Calculated properties

Within RPBE on PBEsol geometries, substitutional Y on the Ir site at the 1/2⟨110⟩ edge dislocation in Ir in Fm-3m, cubic (dislocation with b = 1/2⟨110⟩ lying along ⟨112⟩ in the (111) slip plane, defect–image distance 9.4 Å along the line) (remark: the same calculation in r2SCAN missed its lab check in other metals) is found to have a binding energy to the dislocation (positive if they attract) of 3.53 eV.

the gas-phase protolysis NbF5 + CH3SH → Nb(CH3S)F4 + HF was studied in PBE0-D3(BJ)//ωB97X-D3(BJ) (remark: the same calculation in ωB97M-V missed its lab check on activation energies; the saddle lies below the separated products), where its activation enthalpy at 298 K (from separated reactants, singlet path) equals 23.5 kJ/mol.

the gas-phase protolysis B(CH3)(OH)2 + H2O → B(OH)3 + CH4 was studied in CCSD(T)//ωB97X-D3(BJ), where its reaction enthalpy at 298 K equals -119.6 kJ/mol.

Within HSE06//r²SCAN+rVV10, anatase TiO2(101), fluorinated (5.2 terminal + 5.2 bridging F nm⁻²), with 1.7 O nm⁻² each exchanged for 2 F (A = 1.16 nm² per surface cell) (remark: a rebuilt layer, which a real surface needn't reach) is found to have a highest occupied level of the slab's upper half (relative to vacuum) of -10.55 eV and a lowest unoccupied level of the slab's upper half (relative to vacuum) of -6.62 eV.

An In atom (bonded to 5 O; 2.76 Å from the defect) at an O vacancy (charge +2; the missing O was bonded to 4 In; nearest metals In at 2.2 Å, In at 2.4 Å, In at 2.7 Å, In at 2.8 Å and In at 3.5 Å) in non-crystalline In–Ga–Zn oxide with [In]:[Ga]:[Zn] = 10:1:1 was studied in r2SCAN meta-GGA (remark: such values missed their lab check, which had only other elements; a learned potential made the glass), where its quadrupole coupling C_Q of ¹¹⁵In equals 324 MHz and its field-gradient asymmetry η equals 0.35.

Within RPBE on r²SCAN+rVV10 geometries, the short-circuited Ru(0001)/Pca2_1-Hf0.5Zr0.5O2(111)/Ru(0001) heterostructure (6 cation planes thick, ordered alloy, hcp Ru strained to fit the film, abrupt single-domain model, polarization counted from cubic fluorite, with Zr in place of all the outermost cations at its top interface) (remark: not checked against measurements) is found to have a difference between the polarities in the two interfaces' mean electron barrier (polarized up minus down) of 0.04 eV and an energy difference between the polarities (polarized up minus down) of -0.01 J/m².

The reaction O-AlEt2* + OH → O-AlEt(OH)* + Et (ligand's substitution by a radical; following O-H* + AlEt3 → O-AlEt2* + C2H6; the grafted Al is bonded to one O and one OH of the surface) on SiO2(101) surface (α-cristobalite) bearing 4.9 OH/nm² as single silanols (lateral cell area of 1.63 nm²) was studied in RPBE//r²SCAN+rVV10 (remark: not checked against measurements), where its transition-state energy (relative to the separated reactants) equals -2.47 eV, its reverse barrier (from the adsorbed products) equals 0.00 eV and its overall barrier (largest rise from any state to a later one, desorption included) equals 0.18 eV.

A Si atom (bonded to 1 F at 1.63 Å, 1 O at 1.65 Å, 1 Si at 2.35 Å and 1 Ge at 2.43 Å; bonded to the added F; 0.3 Å into the Si0.75Ge0.25 from the Si0.75Ge0.25/SiO2 interface at the channel's upper face) at an O vacancy with added 2 F (charge 0; 0.2 Å into the Si0.75Ge0.25 from the Si0.75Ge0.25/SiO2 interface at the channel's upper face) in a stack of HfO2/SiO2 on s-Si0.75Ge0.25(001) (pseudomorphic to Si) was studied in PBEsol ΔSCF on HSE06 geometries (remark: atoms' shifts narrowly missed their lab check; one small model of the interface; the alloy is an ordered stand-in; the frozen core made Si's shifts 12% too large in test molecules), where its core-level Si 2p binding-energy shift (relative to the same atom without the defect) equals 0.24 eV, its initial-state part of the Si 2p shift (relative to the same atom without the defect) equals 0.25 eV and its final-state (screening) part of the Si 2p shift (relative to the same atom without the defect) equals -0.01 eV.